Simulation summary

Task: estimate the r2SCAN+rVV10 result for Er-doped zinc-blende GaN (41.7% of cations replaced) (stress-free, one quasi-random Ga28Er20N48 cell) (remark: not checked against measurements).
Answer: unit-cell edge length a 4.778 Å

Q: What does scalar-relativistic Hartree-Fock give for a free pair of neutral sodium and rhodium atoms (lowest electronic state found, relative to the separate atoms) (remark: not checked against measurements)?
A: The potential energy of interaction with the atoms 1.8 Å apart is 3.572 eV, the potential energy of interaction with the atoms 2 Å apart is 1.736 eV, the potential energy of interaction with the atoms 2.2 Å apart is 0.760 eV and the potential energy of interaction with the atoms 2.4 Å apart is 0.225 eV.

Task: estimate the r2SCAN+rVV10 result for SnCl4/(2×2)-O/Ir(111) with a quarter monolayer of fcc-site O (coverage 0.98 per nm², intact) (remark: at best metastable, as a reacted form is lower in r2SCAN+rVV10).
Answer: net charge of the adsorbed species by Bader partitioning -0.21 e and adsorption-induced work function change 0.53 eV

Task: estimate the r2SCAN result for an O atom (bonded to 2 In and 1 Zn; to 2 In and 2 Zn without the defect; 1.34 Å from the defect) at interstitial H (charge -1; as a hydroxyl; nearest metals Zn at 2.3 Å, Zn at 2.4 Å, Zn at 2.5 Å, In at 2.5 Å and Zn at 2.7 Å) in amorphous 2:1:3 indium-gallium-zinc oxide (remark: not checked against measurements; a learned potential made the glass; it may ionize in a larger cell; metals trap two of the electrons, and in HSE06 such forms are almost never as stable as charge +1; includes a lasting rearrangement of the glass; without the cell's charged background, about 0.2 eV higher per unit of positive charge; with the core hole its sign may differ).
Answer: initial-state O 1s core-level binding energy shift relative to the O average in the defect-free film -0.65 eV and initial-state O 1s core-level binding energy shift relative to the same atom in the defect-free structure -0.41 eV

Q: What does ωB97M-V without VV10//ωB97X-D3(BJ) give for gaseous SiMeEt (name: ethyl(methyl)silicon)?
A: The μ_tot is 1.24 D.

Task: estimate the r2SCAN result for an O atom (bonded to 3 In and 1 Zn; 3.22 Å from the defect) at interstitial H (charge +1; as a hydroxyl; nearest metals Ga at 2.5 Å, Ga at 2.5 Å, In at 2.7 Å, In at 2.7 Å and In at 3.0 Å) in amorphous InGaZnO4 cooled from the melt at 3 K/ps (remark: not checked against measurements; a learned potential made the glass; without the cell's charged background, about 0.2 eV higher per unit of positive charge; with the core hole its sign may differ).
Answer: initial-state O 1s core-level binding energy shift relative to the O average in the defect-free film 0.50 eV and initial-state O 1s core-level binding energy shift relative to the same atom in the defect-free structure 0.05 eV

Task: estimate the RPBE//rev-vdW-DF2 result for CH3C(CH)CH* → CH3C(C)CH* + H* on Al/Sc-terminated Al3Sc(111).
Answer: activation energy from the adsorbed reactant 1.54 eV

Task: estimate the LAK + Landauer transport result for the CsCl-type NiAl(110) / about 10 Å of melt-quenched W2N / CsCl-type NiAl(110) junction (the lowest in energy of 3 small samples, listed from the bottom up, close-packed rows parallel) (remark: the same calculation in r2SCAN missed its lab check on sharp joins of pure metals; a learned potential made the glass; the film has reacted with the leads).
Answer: AR 3.06 fΩ m², average reflection probability R 75.8 % and Landauer conductance per unit area 0.2475 ×10¹⁵ S/m²

Task: estimate the scalar-relativistic r2SCAN result for a free pair of neutral krypton and rhenium atoms (lowest electronic state found, spin-unrestricted).
Answer: expectation value of S² at a separation of 3.75 Å 8.79

Task: estimate the rev-vdW-DF2 result for solid Sn(OCH2tBu)2 (molecules joined by long bonds, space group P1, 2 formula units per primitive cell).
Answer: density ρ 1.582 g/cm3 and lowest Γ-point optical phonon wavenumber 35 cm⁻¹

Task: estimate the HSE06 ΔSCF on r2SCAN+rVV10 geometries result for a Mo atom (in F5Mo; bonded to 5 F, and to 2 O of the surface) of reacted MoF6 (split into F5Mo (on Hf and O) and F (on Hf)) on clean m-HfO2(-111) (coverage 0.76 per nm²) (remark: its lab check passed, but had no case like this; its calibration, in a metal, may not carry over; other products may be lower; less sure, as electrons probably drifted into a level that the hole pulls down; functionals disagree widely; less sure for a transition metal in a compound).
Answer: Mo 3d5/2 XPS binding energy referred to the vacuum level of the surface before adsorption and calibrated to a single measured peak 240.81 eV

Task: estimate the r2SCAN result for a Ga atom (bonded to 4 O; 3.79 Å from the defect) at an O vacancy (charge 0; the missing O was bonded to 3 Ga; nearest metals Ga at 1.4 Å, Ga at 1.5 Å, Ga at 2.3 Å, Ga at 3.2 Å and Ga at 3.6 Å) in amorphous Ga2O3 (a-Ga2O3) (remark: such values missed their lab check; a learned potential made the glass).
Answer: ⁷¹Ga quadrupole coupling constant (C_Q) 18.6 MHz and EFG asymmetry parameter η 0.50

Task: estimate the HSE06 on r2SCAN geometries result for P63mc ZnO containing 2.6×10²¹ cm⁻³ of Se_O substitutional defects (6.25% of O sites) (periodic array of neutral dopants, at the undoped r2SCAN lattice, no spin-orbit coupling) (remark: not checked against measurements; the valence band edge is ill-defined).
Answer: calculated mean energy of the second-lowest Se p level in the gap (above the valence band edge) 0.780 eV, calculated bottom of the second-lowest Se p level in the gap (above the valence band edge) 0.710 eV, calculated top of the second-lowest Se p level in the gap (above the valence band edge) 0.960 eV, filling of the second-lowest Se p level in the gap 100 % and share on Se of the second-lowest Se p level in the gap 38 %

Task: estimate the r2SCAN ΔSCF result for an O atom (neighbours Zn at 2.04 Å (which has 4 O), Zn at 2.08 Å (4 O), In at 2.19 Å (4 O), In at 2.20 Å (6 O); 2.49 Å from the defect) at an O vacancy (charge +2; the missing O was bonded to 4 In; nearest metals In at 2.4 Å, In at 2.4 Å, In at 2.5 Å, In at 2.7 Å and Zn at 3.0 Å) in In-Zn-O in the amorphous phase (In:Zn at. ratio 1:2) (remark: not checked against measurements; a learned potential made the glass; the structure isn't a minimum in HSE06; without the cell's charged background, about 0.2 eV higher per unit of positive charge).
Answer: ΔE_B(O 1s) with respect to the pristine-film O average 0.24 eV

Task: estimate the rev-vdW-DF2 result for a 4-atom Mo cluster on monolayer 1T-PtSe2 (unreacted with the surface) (remark: the same calculation in r2SCAN+rVV10 missed its lab check; rests on an intact structure that is metastable against reacting with the surface; the heaped form may be barely stable, or a saddle; the flat form isn't level).
Answer: energy of the heaped or upright form less the flat-lying form 0.02 eV

Q: What does PBE0-D3(BJ)//ωB97X-D3(BJ) give for the gas-phase ion-pair formation e⁻ + WOCl4(OH2) → WOCl3(OH2)⁺ + Cl⁻ + e⁻ (remark: not checked against measurements)?
A: The thermochemical threshold E_th(0 K) is 7.01 eV.

Task: estimate the HSE06 result for an O vacancy near the interface of SiO2 on Si0.5Ge0.5(001) strained to Si (2.7 Å into the amorphous SiO2 from interface 1, at a site bonded to 2 Si) (remark: one site in one model; one charge is only metastable; not converged with the cell's size; this method missed its lab check).
Answer: defect transition level (+2/+1) above E_V of Si0.5Ge0.5 -0.83 eV, E_c − E(+2/+1), Si0.5Ge0.5 1.57 eV, E_t − E_v (+2/+1), a-SiO2 3.32 eV, CTL (+2/+1) depth below the a-SiO2 CBM 4.15 eV, defect transition level (+2/0) above E_V of Si0.5Ge0.5 -1.99 eV and E_c − E(+2/0), Si0.5Ge0.5 2.72 eV

Task: estimate the r2SCAN on r2SCAN+rVV10 geometries result for the reaction Si-O + HF → Si-F + H-O of one molecule with one Si-O bond in amorphous Al2SiO5 (lowest found in a search over such bonds) (remark: the same calculation in r2SCAN+rVV10 missed its lab check on reaction energies; a learned potential made the glass; the search is unsure in glasses with a metal).
Answer: overall reaction energy from the free gas molecule and guest-free glass to the product (negative if downhill) -1.03 eV

Task: estimate the r2SCAN result for a free-standing 1.78 nm thick (101) film of MoSi2 (space group I4/mmm) (18 atomic layers, both faces Si-terminated and cut 0.99 Å above the next Mo layer).
Answer: relaxed d_1,2 (top layer = 1) 0.894 Å, relaxed d_2,3 (top layer = 1) 0.899 Å and relaxed d_3,4 (top layer = 1) 0.981 Å

Task: estimate the a mean-field microkinetic model on r2SCAN+rVV10//rev-vdW-DF2 (worse than guessing on published processes) result for two-step (AB) thermal ALD of Rh on single-crystal Rh(111), A = RhH(CO)4, B = H2 (doses: 10 Pa for 2 s then 100 Pa for 10 s, with 5 s purges) (remark: this model missed its lab check; the model has no sink for the precursor's carbon, so any that stays limits growth; the slab's lower magnetic state isn't used; near this end, growth that counts as self-limited may still rise with the dose).
Answer: T_min of the ALD window (scan range 50–400 °C) 100 °C

Q: What does LAK on r2SCAN geometries give for an In atom (neighbours O at 2.08, 2.11, 2.12 and 2.18 Å; H at 2.04 Å; nearest metal Zn at 2.97 Å; 2.04 Å from the defect) at interstitial H (charge 0; as H on metal; nearest metals Zn at 1.7 Å, In at 2.0 Å, Zn at 3.1 Å, In at 3.2 Å and Ga at 3.3 Å) in amorphous 2:1:2 indium-gallium-zinc oxide (remark: a learned potential made the glass; the structure isn't a minimum in HSE06; the isotropic part lacks core polarization; this form is never the stable one in HSE06)?
A: The ¹¹⁵In Fermi contact hyperfine coupling is -108 MHz, the principal value of A(¹¹⁵In) with the smallest magnitude is -75.0 MHz, the second-strongest principal hyperfine coupling to the indium-115 nucleus is -121 MHz and the ¹¹⁵In hyperfine coupling tensor principal component (largest in magnitude) is -129 MHz.

Q: What does B2GP-PLYP-D3(BJ)//ωB97X-D3(BJ) give for the gas-phase dissociation SiF3(NHtBu) → SiF3 + NHtBu (remark: not checked against measurements)?
A: The ΔE_diss(0 K) is 4.85 eV.

Task: estimate the LAK on r2SCAN geometries result for a Zn atom (bonded to 4 O; 3.53 Å from the defect) at interstitial H (charge +1; as a hydroxyl; nearest metals Zn at 2.5 Å, Zn at 2.5 Å, Zn at 2.6 Å, Zn at 2.7 Å and Zn at 2.8 Å) in In-Zn-O in the amorphous phase (In:Zn at. ratio 1:5) (remark: such values missed their lab check; a learned potential made the glass; includes a lasting rearrangement of the glass).
Answer: ⁶⁷Zn quadrupole coupling constant (C_Q) 29.8 MHz

Task: estimate the HISS result for oxygen vacancy in amorphous mixed In–Ga oxide, metal ratio In:Ga = 1:1 (180-atom sample no. 8, Fermi level at the conduction band minimum, against ½O2) (remark: a learned potential made the glass; not checked against measurements).
Answer: E_f + E_m (lowest formation energy, long-range migration barrier), q = +2 4.52 eV